Ni8As6BiSb [Fmm2] / revTPSS (remark: doubtful: it includes the strain energy of another functional's geometry) / enthalpy of formation -0.23 eV per atom